DFT results

Calculations on a vacuum-separated HfO2 (101) slab containing 5 cation planes and constructed from the tetragonal structure (space group P42/nmc) (indexed on a 3.6 × 3.6 × 5.2 Å cell, with 5 H2O taken up on each face per 45 Å² cell) with PBEsol on r2SCAN+rVV10 geometries (remark: the same calculation in r2SCAN+rVV10 missed its lab check; it may have no barrier to the lower form; only metastable) yield a surface energy per unit area (mean of both faces, relative to the crystal and free H2O at 0 K) of -0.67 J m⁻² and a binding energy per adsorbed H2O relative to the pristine film (negative for favorable binding) of -1.064 eV.

Calculations on a nonpolar o-phase (Pbcn) Hf0.5Zr0.5O2 (100) film with 6 layers of metal ions and vacuum on both sides (indexed on a 4.9 × 5.7 × 5.2 Å cell, Hf and Zr in alternate planes, at +3% biaxial strain, bare) with one-shot HSE06 on r2SCAN+rVV10 orbitals and geometries (remark: not checked against measurements) yield a surface energy per unit area (mean of both faces, relative to the equally strained crystal) of 1.61 J m⁻², an E − E_bulk(monoclinic P21/c, unstrained) of 634.9 meV per cation and an E_bulk(parent crystal, same strain) − E_bulk(monoclinic P21/c, unstrained) of 108.5 meV per cation.

With LDA on r2SCAN+rVV10 geometries, we obtain for an unsupported 8-cation-layer ZrO2 (011) slab cleaved from the monoclinic P21/c phase (with 1 × (O added as a peroxide) on each face per 38 Å² cell) (remark: not checked against measurements) a surface energy per unit area (mean of both faces, relative to the crystal and free O2 at 0 K) of 1.60 J m⁻², a formation energy relative to monoclinic P21/c bulk and gas-phase O2 at 0 K of 474.9 meV per cation, an E_ads per O bound as peroxide (vs. bare film + O2, negative if favorable) of -0.200 eV and an absolute vacuum-level difference between the two surfaces of 0.01 eV.